Compound	Space group	Case	Method	Remark	Result
2H-WTe2	P6_3/mmc	atomically thin sheet, 4L	rev-vdW-DF2	-	average nearest-neighbor distance 2.736 Å; thickness between the outermost atoms 24.78 Å; mean spacing of neighbouring layers 7.047 Å
(110) LiSi2N3 surface	Cmc2_1	film thickness 13.8 Å	PBE0@PBE	-	conduction band minimum below the vacuum level 0.96 eV
WTi3C4	R-3m	Mo substituting for Ti (site 2 of 2), 1 in 12	r²SCAN	doubtful: it includes the strain energy of another functional's geometry	energy of substitution 1.74 eV
ZrTaMoWSi8	P2	-	GGA-PBEsol	-	average distance between W and its 14 nearest neighbours 2.850 Å; average distance between Mo and its 14 nearest neighbours 2.848 Å